monoclinic zirconia (#14), N_O-Cl_O complex, charge +1, spin 1/2, on the O site with 3 Zr at a mean 2.09 Å and the O site with 3 Zr at a mean 2.09 Å, about C1 symmetry, nucleus: Zr with 6 O at 2.06 to 2.30 Å and 1 N at 2.16 Å, 2.16 Å from the atom with the most spin by r2SCAN on HSE06 geometries (remark: this charge is never the stable one; the isotropic part lacks core polarization; in a test radical the isotropic part was over 25% off the all-electron value) => b(⁹¹Zr) (axial hf coupling, A∥ = a + 2b) -1.72 MHz